Q: What does HSE06 on r²SCAN geometries give for an O atom (bonded to 4 In at 2.19 to 2.30 Å) in a-InGaO (In:Ga = 2:1) (defect-free, quenched sample 3) (remark: such values missed their lab check; a learned potential made the glass)?
A: The ¹⁷O quadrupolar coupling constant C_Q is 1.82 MHz.

Q: What does DFT (r2SCAN) give for an O atom (bonded to 2 Ga and 1 Zn; 2.88 Å from the defect) at an O vacancy (charge 0; the missing O was bonded to 3 Ga; nearest metals Ga at 1.5 Å, Ga at 1.6 Å, Ga at 2.1 Å, Ga at 3.6 Å and Ga at 3.7 Å) in a-GaZnO (Ga:Zn = 5:1) (remark: such values missed their lab check; a learned potential made the glass)?
A: The ¹⁷O quadrupolar coupling constant C_Q is 5.59 MHz and the EFG asymmetry parameter η is 0.22.

Q: What does DFT (r2SCAN) give for an O atom (bonded to 2 Ga and 1 Zn; 3.95 Å from the defect) at an O vacancy (charge +2; the missing O was bonded to 1 In, 1 Ga and 1 Zn; nearest metals Zn at 1.7 Å, Ga at 1.9 Å, In at 2.3 Å, Ga at 3.5 Å and Ga at 3.8 Å) in amorphous indium gallium zinc oxide with an atomic ratio of In:Ga:Zn = 2:3:1 (remark: such values missed their lab check; a learned potential made the glass)?
A: The ¹⁷O quadrupolar coupling constant C_Q is 4.28 MHz and the EFG asymmetry parameter η is 0.67.

Q: What does DFT (r2SCAN) give for an O atom (bonded to 4 In at 2.10 to 2.40 Å) in a-InZnO (In:Zn = 5:1) (defect-free, quenched sample 3) (remark: such values missed their lab check; a learned potential made the glass)?
A: The ¹⁷O quadrupolar coupling constant C_Q is -2.38 MHz and the EFG asymmetry parameter η is 0.64.

Q: What does DFT (r2SCAN) give for an O atom (bonded to 1 In and 3 Zn; 2.81 Å from the defect) at an O vacancy with one H 2.6 Å away (charge -1; as H on metal; the missing O was bonded to 1 Ga and 3 Zn; the metals nearest to the vacant site are Ga at 1.5 Å, Zn at 1.7 Å, Zn at 1.8 Å, Zn at 3.0 Å and Ga at 3.3 Å) in amorphous In-Ga-Zn oxide (In:Ga:Zn = 1:3:2) (remark: such values missed their lab check; a learned potential made the glass; metals trap two of the electrons, and in HSE06 such forms are almost never as stable as charge +1)?
A: The ¹⁷O quadrupolar coupling constant C_Q is 3.03 MHz and the EFG asymmetry parameter η is 0.48.

Q: What does HSE06 on r²SCAN geometries give for an O atom (bonded to 1 In and 2 Ga at 1.84 to 2.19 Å) in amorphous indium gallium zinc oxide with an atomic ratio of In:Ga:Zn = 3:2:1 (defect-free, quenched sample 6) (remark: such values missed their lab check; a learned potential made the glass)?
A: The ¹⁷O quadrupolar coupling constant C_Q is 5.43 MHz.

Q: What does HSE06 on r²SCAN geometries give for an O atom (bonded to 3 In and 1 Zn; 3.16 Å from the defect) at an O vacancy holding one H (charge -1; as H on metal; the missing O was bonded to 2 In and 1 Zn; nearest metals In at 1.4 Å, In at 2.0 Å, Zn at 3.1 Å, Zn at 3.2 Å and In at 3.7 Å) in a-InZnO (In:Zn = 2:1) (remark: such values missed their lab check; a learned potential made the glass; metals trap two of the electrons, and in HSE06 such forms are almost never as stable as charge +1; includes a lasting rearrangement of the glass)?
A: The ¹⁷O quadrupolar coupling constant C_Q is 2.40 MHz.

Q: What does DFT (r2SCAN) give for an O atom (of a hydroxyl; neighbours Ga at 2.02 Å (which has 5 O), In at 2.11 Å (5 O); H at 0.979 Å; 0.98 Å from the defect) at interstitial H (charge -1; as a hydroxyl; nearest metals Ga at 2.4 Å, Ga at 2.5 Å, In at 2.6 Å, Ga at 3.0 Å and Ga at 3.1 Å) in amorphous In-Ga oxide (In:Ga = 1:5) (remark: such values missed their lab check; a learned potential made the glass; metals trap two of the electrons, and in HSE06 such forms are almost never as stable as charge +1)?
A: The ¹⁷O quadrupolar coupling constant C_Q is 6.43 MHz and the EFG asymmetry parameter η is 0.60.